Simulation summary

rev-vdW-DF2 run on the reaction CO2* → CO* + O* on Mo(110) precovered with 10.7 O per nm², 1.12 nm² cell (remark: this method missed its lab check on clean surfaces' barriers; the layer has a lower arrangement that the search missed) finished: forward barrier E_a,fwd, referenced to the adsorbed reactant = 0.16 eV, reverse activation energy relative to the separately adsorbed products = 2.02 eV, transition-state energy relative to that on the clean surface, both referenced to the gas phase = 1.08 eV
DFT-HSE06 run on HfO2 in Pca21, H on O's site, on the 4a site with 4 Hf + 3 O neighbours at a mean 2.33 Å (remark: this charge state isn't settled) finished: shortest H–Hf separation, defect charge -3 = 1.97 Å, off-center distance of the H dopant, charge state -3 = 1.51 Å
LAK ΔSCF on r2SCAN geometries run on amorphous In-Ga-Zn oxide (In:Ga:Zn = 1:2:1), O atom (neighbours Ga at 1.82 Å (which has 4 O), In at 2.09 Å (6 O), In at 2.18 Å (5 O); 2.33 Å from the defect) at interstitial H (charge -1; as H on metal; nearest metals Zn at 1.6 Å, In at 1.9 Å, Ga at 2.8 Å, In at 2.9 Å and In at 2.9 Å) (remark: not checked against measurements; a learned potential made the glass; usually not the lowest form at this charge; without the cell's charged background, about 0.2 eV higher per unit of positive charge) finished: O 1s XPS binding energy shift vs. the mean over O atoms in the defect-free film = -0.58 eV
r2SCAN on r2SCAN+rVV10 geometries run on α-cristobalite SiO2(101) with 4.9 single silanols per nm², Cl atom (in Cl3HMo; bonded to Mo; accepting 2 H bonds from O; one of 3 alike) of the adsorbed product of the step O-MoCl4* + AlHMe2 → O-MoHCl3* + AlMe2Cl (earlier: MoCl5 binds at O-H and loses Cl as HCl), coverage 0.61 per nm² (remark: the product may have lower forms) finished: initial-state Bader charge of Cl (no core hole) = -0.53 e, q_Bader(Cl) with the core hole (hole charge included) = 0.08 e, Bader electron gain ΔN of the adsorbate in response to core ionization (overestimates the transferred charge) = 0.18, CLS_max − CLS_min for Cl 2p3/2 over like atoms (initial state) = 0.06 eV
CCSD(T)//PBE0-D3(BJ) run on gas-phase reaction Si(iPr)(NMe2)3 → SiH(NMe2)3 + propene (remark: not checked against measurements) finished: one-step enthalpy of the transition state relative to the reactants at 298 K = 357.1 kJ mol⁻¹
rev-vdW-DF2 run on the reaction Al(CH3)2* → Al(CH3)* + CH3* on Ru(10-15) (remark: this method puts whole depositions too far uphill) finished: reaction energy relative to isolated adsorbed species, without coadsorbate interactions = -0.45 eV
RPBE//rev-vdW-DF2 run on an adlayer of Al(CH3) on Ni(111), 0.85 nm² cell (remark: not checked against measurements) finished: average formation energy per adsorbed species at 9.4 per square nanometre, referred to solid aluminum and the gases CH4 and H2 = -0.05 eV, average formation energy per adsorbed species at 10.6 per square nanometre, referred to solid aluminum and the gases CH4 and H2 = 0.15 eV
r2SCAN-D4/SMD//B3LYP-D4 run on breaking of the Si-O bond in a cluster model of SiO2, Si(OSiH3)2(OH)-OSiH3, by H3PO4 with H3O⁺ participation in the aqueous phase, 3 further explicit waters, etchant at 1 mol/L, its parts already together, associative path (remark: this method missed its lab check) finished: activation free energy at 25 °C (largest rise from the reactants or any earlier minimum) = 63.9 kJ mol⁻¹, per-bond log10 TST rate (rate in s⁻¹) for 1 M preassociated etchant at T = 25 °C = 1.6
LAK on r2SCAN geometries run on amorphous InGaZnO4 of low density (4.75 g/cm³), O atom (bonded to 2 Ga and 1 Zn at 1.81 to 1.97 Å), defect-free, quenched sample 7 (remark: such values missed their lab check; a learned potential made the glass) finished: oxygen-17 quadrupolar coupling C_Q = 4.27 MHz
r2SCAN-D4//ωB97X-D3(BJ) run on cleavage of the Mn(CO)4–Br bond in gas-phase MnBr(CO)4 (remark: not checked against measurements; a ground state's spin is unsure) finished: BDE(0 K) = 3.34 eV
CCSD(T)//ωB97X-D3(BJ) run on electron-induced loss of a singly charged oxygen cation from gas-phase GeOI2 leaving neutral GeI2 and 2 free electrons (remark: not checked against measurements) finished: minimum energy thermochemically required for the reaction at 0 K = 17.18 eV
DFT-r2SCAN run on HfZrO4 in Pc, C on O's site next to interstitial H, polar orthorhombic phase, Hf and Zr in alternate (001) planes, charge +1, on the O site with 2 Zr at 2.04 to 2.16 Å and 1 Hf at 2.13 Å finished: Bader effective charge of an individual Zr atom at a distance of 2.8 Å from the defect center = 2.64 e, Bader effective charge of an individual Zr atom at a distance of 2.9 Å from the defect center = 2.67 e, average net Bader charge of 2 oxygen atoms at a distance of 2.9 Å from the defect centre = -1.34 e, Bader effective charge of an individual Hf atom at a distance of 3.0 Å from the defect center = 2.66 e, Bader effective charge of an individual Zr atom at a distance of 3.1 Å from the defect center = 2.67 e, Bader effective charge of an individual O atom at a distance of 3.2 Å from the defect center = -1.30 e
DFT-r2SCAN run on amorphous In2O3, O atom (bonded to 4 In at 2.16 to 2.34 Å), defect-free, quenched sample 3 (remark: such values missed their lab check; a learned potential made the glass) finished: oxygen-17 quadrupolar coupling C_Q = 2.33 MHz, η_Q = 0.72
scalar-relativistic Hartree-Fock run on single gas-phase pair of neutral Ta and Re atoms, lowest electronic state found, head-on collision, by centre-of-mass energy (remark: not checked against measurements) finished: distance of closest approach at 300 eV = 0.978 Å, distance of closest approach at 1000 eV = 0.756 Å, distance of closest approach at 3000 eV = 0.577 Å
r2SCAN+rVV10 run on clean Cu(111) surface, reaction Hf(NMe2)4 → Hf(NMe2)3* + NMe2* (Hf(NMe2)4 = tetrakis(dimethylamido)hafnium) at a full inhibitor layer of iodoethane (bound by EtI → C2H5* + I*; 2.7 per nm²), 1.48 nm² cell (remark: an unconfirmed saddle; the inhibitors move aside, over an unknown barrier) finished: Bader partial charge on the reacting Cu atom in the transition-state structure = 0.21 e, Bader partial charge on the reacting Hf atom in the transition-state structure = 2.33 e, Bader partial charge on the reacting N atom in the transition-state structure = -1.15 e
transition-state theory on ωB97M-V//r2SCAN+rVV10 run on amorphous Si3N4 surface with 4.3 NH2 nm⁻² and 4.3 NH nm⁻², reaction [C2H3O2]* + MoO2(acac)2 → acac* + [C2H3O2]MoO2(acac) (MoO2(acac)2 = bis(acetylacetonato)dioxomolybdenum) at a full inhibitor layer of acetic acid (bound by AcOH + NH2* → C2H3O2* + NH3; 4.3 per nm²), 1.16 nm² cell, gas at 10 Pa (remark: not checked against measurements; a higher saddle may lie on the way; from a constrained structure, not a true saddle; its edge-sharing tetrahedra may be unusually reactive; one patch of a glass that a learned potential made; the slab has a lower form; with estimated vibrations) finished: log10 of the forward rate constant from the adsorbed state (s⁻¹) at 250 °C = -18.0
scalar-relativistic ωB97M-V run on an isolated pair of neutral Cr and Tc atoms, lowest electronic state found, relative to the separate atoms (remark: not checked against measurements) finished: interaction potential at an internuclear distance of 0.25 Å = 10537.2 eV, interaction potential at an internuclear distance of 0.3 Å = 6926.0 eV, interaction potential at an internuclear distance of 0.35 Å = 4621.7 eV, interaction potential at an internuclear distance of 0.4 Å = 3220.6 eV, interaction potential at an internuclear distance of 0.45 Å = 2311.1 eV, interaction potential at an internuclear distance of 0.5 Å = 1693.1 eV
DFT-r2SCAN run on zinc(II) oxide (ZnO), hydrogen interstitial adjacent to an oxygen-site vacancy, net spin 0 μB at charge +3 and 1 μB at charge +2, in a metastable form at charge +2 (remark: one charge is never the lowest (negative U); the pair isn't bound at some charges; this method missed its lab check) finished: trap level E_t − E_v (3+/2+) = 0.89 eV, trap depth E_c − E_t (3+/2+) = 0.37 eV
RPBE-D3//r2SCAN+rVV10 run on AlEt3 adsorbed on bare Si(100), with buckled dimers (p(2×2)), coverage 0.85 per nm², reacted: split into AlC4H10 (on Si) and C2H5 (on Si), 1 Al-C bond opened (remark: the same calculation in r2SCAN+rVV10 missed its lab check; counts from the monomer, though the vapour can be largely dimers; other products may be lower) finished: reactive adsorption energy relative to the gas-phase molecule (negative = exothermic) = -2.76 eV
DFT-r2SCAN run on monoclinic zirconium dioxide, substitutional tin impurity at the zirconium site, charge 0 finished: average net Bader charge of 3 zirconium atoms at a distance of 3.5 Å from the defect centre = 2.66 e, Bader effective charge of an individual Zr atom at a distance of 3.6 Å from the defect center = 2.66 e, Bader effective charge of an individual O atom at a distance of 3.6 Å from the defect center = -1.30 e
RPBE + dilute-defect thermodynamics run on ZrAl in Cmcm, 0.2 at.% excess Zr (remark: the same calculation in r2SCAN missed its lab check on diffusion in compounds; a lower path may exist) finished: effective activation energy for divacancy-mediated diffusion along the c axis at 300 °C (formation + migration) = 5.02 eV
scalar-relativistic r2SCAN run on single gas-phase pair of neutral Mg and Re atoms, lowest electronic state found, the interaction energy over the bare nuclei's repulsion (remark: not checked against measurements; lacks spin-orbit coupling, which matters here) finished: screening function of the repulsive pair potential at 1.5 Å = 0.00165, screening function of the repulsive pair potential at 1.6 Å = 0.00120, screening function of the repulsive pair potential at 1.8 Å = 0.000618, screening function of the repulsive pair potential at 2 Å = 0.000311, screening function of the repulsive pair potential at 2.2 Å = 9.62e-05, screening function of the repulsive pair potential at 2.4 Å = -1.81e-05
r2SCAN on r2SCAN+rVV10 geometries run on bare CoSi2(111) slab whose topmost trilayer is Si–Co–Si, surface Co atom (bonded to 7 Si, and to O of the adsorbate; 0.7 Å below the adsorbate-free surface's top heavy atom) beside intact adsorbed HCHO, coverage 0.91 per nm² finished: initial-state Bader charge of Co (no core hole) = -0.84 e, q_Bader(Co) with the core hole (hole charge included) = -0.59 e
ωB97M-V//ωB97X-D3(BJ) run on gaseous InH2(iPr), name: dihydrido(isopropyl)indium (remark: not checked against measurements) finished: ionisation energy (vertical) = 8.84 eV, first adiabatic ionization energy = 7.79 eV, vertical electron affinity = 0.13 eV, adiabatic electron affinity EA_ad = 0.50 eV, vertical electron detachment energy of the anion = 1.14 eV